DFT results

* Fe2Mn5 (space group C2/c), (001) surface, 6.2 Å film: PBEsol+SOC (remark: doubtful) work function Φ 4.24 eV